Simulation summary

compound & space group & system & functional & ΔH$_{f}$ [eV/atom] & lab value \\
\hline
GaPO4 & Cmcm & no spin & DFT (r2SCAN) & -2.2 & GaPO4 (trigonal, P3121): formation enthalpy = -1413 kJ/mol \\
MnFe$_{5}$B$_{3}$ & Fmmm & - & DFT (r2SCAN) & -0.2 & - \\
Y4B3 & Pmmm & - & DFT (r2SCAN) & -0.4 & - \\
Zn36O35 & P3m1 & no spin & DFT (r2SCAN) & -1.6 & - \\